Computed values

## NaAlPo2 in I-42d
r²SCAN results
formation energy: -0.59 eV per atom

## Bi7CoAl4O18 in P1
r2SCAN+rVV10 results
formation energy: -1.95 eV per atom

## ScCr2Co in Cm
r²SCAN results
formation energy: 0.15 eV per atom

## WGaSi in P-1, no spin
r²SCAN results
formation energy: -0.13 eV per atom

## MnTiTe2 in Pmmn
r2SCAN+rVV10 results
formation energy: -0.65 eV per atom

## GeSiN2S in Pca21
r2SCAN+rVV10 results
formation energy: -0.66 eV per atom

## GeC2Br2 in P-3m1
r2SCAN+D4 results
formation energy: -0.31 eV per atom

## PdOsS3 in P-1
r2SCAN+rVV10 results
formation energy: -0.42 eV per atom

## Sc2SbTe5 in P-3m1
r2SCAN+rVV10 results
formation energy: -0.90 eV per atom

## Mn2FeS3 in I4/mmm
r²SCAN results
formation energy: -0.84 eV per atom

## RbBeSb in P4/nmm
r²SCAN results
formation energy: -0.23 eV per atom

## AlSi2C2N in Cmc21
r²SCAN results
formation energy: -0.70 eV per atom